Computed values

| Crystal | Symmetry | Theory | Result |
|---|---|---|---|
| Y₂NiRu | Amm2, No. 38 | r2SCAN | average Y Bader charge 1.53 e; average Ni Bader charge -1.27 e; average Ru Bader charge -1.79 e |
| HgGaPaO₅ | C2/c, No. 15 | HSE06 | computed energy band gap 3.73 eV |